Computed values

Compound, Space group, Case, Method, Remark, Result
monoclinic HfO2, P21/c, "Nb on Hf's site next to Sn on Hf's site, charge -2, spin 1/2, about C1 symmetry", HSE06, -, spin population summed over all Hf atoms 0.04 electrons; spin population summed over all Nb atoms 0.77 electrons; spin population summed over all O atoms 0.19 electrons; spin population summed over all Sn atoms 0.00 electrons
hafnium zirconate, "Pc, no. 7", "O–W defect pair (O_i–W_Hf), polar orthorhombic, layer-by-layer Hf/Zr ordering on (001), defect charge +1, total spin 1/2, defect point group ≈ C1", HSE06, this charge is never the stable one, spin population summed over all Hf atoms 0.00 electrons; spin population summed over all O atoms 1.03 electrons; spin population summed over all W atoms -0.03 electrons; spin population summed over all Zr atoms 0.00 electrons